Simulation summary

Q: What does r2SCAN with HSE06 band edges give for ZrGe₂ in contact with 6H-SiC(0001̄) (remark: this method failed its lab check)?
A: The φBn is 1.37 eV and the φBp is 1.53 eV.

Task: estimate the r2SCAN with hybrid band edges result for a-P₀.₅Sc₀.₅O₁.₇₁N₀.₁₉ on a 4H-SiC substrate (remark: a learned potential made the glass; this method failed a lab check: barrier for electrons).
Answer: conduction band discontinuity (P₀.₅Sc₀.₅O₁.₇₁N₀.₁₉ relative to 4H-SiC) 2.414 eV

Q: What does r2SCAN with HSE06 band edges give for ErAu₂ in contact with diamond(001) (remark: this method failed its lab check; 4f levels left out)?
A: The φBn is 4.76 eV and the φBp is 0.54 eV.

Task: estimate the r2SCAN with HSE06 band edges result for ZrSi₂ in contact with 3C-SiC(110) (remark: this method failed its lab check).
Answer: φBn 0.80 eV and φBp 1.42 eV

Task: estimate the r2SCAN+rVV10 with HSE06 band edges result for a film of NiAl(110) on Hf-terminated SrHfO₃(010).
Answer: φBn 2.42 eV

Task: estimate the r2SCAN with HSE06 band edges result for Pt₃In in contact with InAs(001) (remark: this method failed its lab check).
Answer: φBn -0.51 eV and φBp 0.75 eV

Q: What does HSE06 give for Sn_(Ge,Si) at the C49-TiSi₂(010)/Si₀.₅Ge₀.₅(001) interface (1.62×10¹⁴/cm²) (remark: an idealized interface; the same calculation in r2SCAN failed its lab check)?
A: The electron Schottky barrier height is 0.61 eV and the valence-band Schottky barrier is 0.32 eV.

Q: What does r2SCAN+rVV10 with HSE06 band edges give for K(110) on MgO(001) (rock salt structure)?
A: The φBn is 2.44 eV.

Q: What does r2SCAN+rVV10 with HSE06 band edges give for the HfRu(100) [Pm3̄m]/SrV₂O₆(100) [Pnma] contact (remark: this method failed a lab check: a barrier's change between two metals on one substrate)?
A: The φBn is 0.34 eV and the φBp is 3.87 eV.

Task: estimate the r2SCAN+rVV10 with HSE06 band edges result for the Hf(0001) [P6₃/mmc]/Mg₂V₂O₇(001) [P1̄] contact (remark: this method failed a lab check: a barrier's change between two metals on one substrate).
Answer: φBn 0.34 eV and φBp 3.88 eV

Q: What does r2SCAN with HSE06 band edges give for Ti₅Si₃ in contact with InGaP₂(110) (remark: this method failed a lab check: a barrier's change between two contacts on one III–V crystal; this method failed a lab check: a barrier's change between two nitrides or other such compounds on Si or Ge)?
A: The φBn is 0.79 eV and the φBp is 0.95 eV.

Task: estimate the r2SCAN+rVV10 with HSE06 band edges result for the V₃Ge(100) [Pm3̄n]/MgIn₂S₄(100) [Fd3̄m] contact (remark: this method failed a lab check: a barrier's change between two metals on one substrate).
Answer: φBn 0.31 eV and φBp 2.42 eV

Q: What does r2SCAN with hybrid band edges give for a-Ga₀.₈La₀.₂O₁.₅ on a GaN substrate (remark: a learned potential made the glass; this method failed a lab check: barrier for electrons)?
A: The conduction band discontinuity (Ga₀.₈La₀.₂O₁.₅ relative to GaN) is 0.932 eV.

Task: estimate the r2SCAN with HSE06 band edges result for LaS in contact with c-BN(110) (remark: this method failed its lab check).
Answer: φBn 1.48 eV and φBp 4.30 eV

Q: What does r2SCAN with HSE06 band edges give for Ta₃B₄ in contact with diamond(110) (remark: this method failed its lab check)?
A: The φBn is 4.36 eV and the φBp is 0.93 eV.

Q: What does r2SCAN with HSE06 band edges give for W in contact with diamond(111) (remark: this method failed its lab check)?
A: The φBn is 4.37 eV and the φBp is 0.93 eV.

Q: What does r2SCAN+rVV10 with HSE06 band edges give for Pm-3m TiRe(111) on P4/nmm WO3(001) (remark: this method failed a lab check: a barrier's change between two metals on one substrate)?
A: The φBn is -0.76 eV and the φBp is 2.43 eV.

Task: estimate the r2SCAN+rVV10 with HSE06 band edges result for the YPt₃(111) [Pm3̄m]/InGaO₃(0001) [P6₃/mmc] contact (remark: this method failed a lab check: a barrier's change between two metals on one substrate).
Answer: φBn 0.11 eV and φBp 3.19 eV

Task: estimate the r2SCAN with HSE06 band edges result for YGa in contact with GaN(0001̄) (remark: this method failed its lab check).
Answer: φBn 0.33 eV and φBp 2.82 eV

Q: What does r2SCAN with HSE06 band edges give for Mo₃Si in contact with AlGaAs₂(110) (remark: this method failed a lab check: a barrier's change between two contacts on one III–V crystal; this method failed a lab check: a barrier's change between two nitrides or other such compounds on Si or Ge)?
A: The φBn is 0.85 eV and the φBp is 0.89 eV.

Task: estimate the r2SCAN+rVV10 with HSE06 band edges result for the ZrN(100) [Fm3̄m]/AlO₂H(100) [Pnma] contact (remark: this method failed a lab check: a barrier's change between two metals on one substrate).
Answer: φBn 1.98 eV and φBp 5.87 eV

Q: What does r2SCAN with HSE06 band edges give for Ni2Si on BeTe(110) (remark: this method failed a lab check: a barrier's change between two contacts on one III–V crystal; this method failed a lab check: a barrier's change between two nitrides or other such compounds on Si or Ge)?
A: The φBn is 1.73 eV and the φBp is 0.68 eV.

Q: What does r2SCAN+rVV10 with HSE06 band edges give for Pnma PtSi(100) on P63cm YInO3(11-20) (remark: this method failed a lab check: a barrier's change between two metals on one substrate)?
A: The φBn is 0.13 eV and the φBp is 3.44 eV.

Task: estimate the r2SCAN+rVV10 with HSE06 band edges result for Fm-3m Cu(100) on P4mm BaTiO3(100) (remark: this method failed a lab check: a barrier's change between two metals on one substrate).
Answer: φBn 0.12 eV and φBp 3.16 eV

Q: What does r2SCAN+rVV10 with HSE06 band edges give for the Mo₂B(101) [I4/mcm]/Te₂O₅(001) [P2₁] contact (remark: this method failed a lab check: a barrier's change between two metals on one substrate)?
A: The φBn is 0.69 eV and the φBp is 2.65 eV.

Task: estimate the r2SCAN+rVV10 with HSE06 band edges result for the Pd₂B(110) [Pnnm]/CuRhO₂(101̄4) [R3̄m] contact (remark: this method failed a lab check: a barrier's change between two metals on one substrate).
Answer: φBn 1.36 eV and φBp 0.93 eV

Task: estimate the HSE06 result for Co substituting for Ni at the NiGe(101)/Ge(111) interface (1.79×10¹⁴/cm²) (remark: an idealized interface; the same calculation in r2SCAN failed its lab check).
Answer: electron Schottky barrier height 0.49 eV and valence-band Schottky barrier 0.26 eV

Task: estimate the r2SCAN+rVV10 with HSE06 band edges result for a film of Zn(0001) on TiO2-terminated BaTiO₃(001).
Answer: φBn 0.02 eV

Q: What does r2SCAN+rVV10 with HSE06 band edges give for a film of Tl(0001) on Li-terminated LiAlO₂(101)?
A: The φBn is 2.86 eV.

Task: estimate the r2SCAN+rVV10 with HSE06 band edges result for the 1L-PdSe₂/VTe₂ interface (remark: this method failed a lab check: a barrier's change between two contacts, against spectra).
Answer: φBn 1.135 eV and φBp 1.11 eV

Q: What does r2SCAN+rVV10 with HSE06 band edges give for the TbMg(100) [Pm3̄m]/GeTe(100) [Fm3̄m] contact (remark: this method failed a lab check: a barrier's change between two metals on one substrate; 4f levels left out)?
A: The φBn is 0.38 eV and the φBp is -0.10 eV.

Task: estimate the r2SCAN+rVV10 with HSE06 band edges result for a film of CoAl(110) on zinc blende-type SiC(110).
Answer: φBn 0.58 eV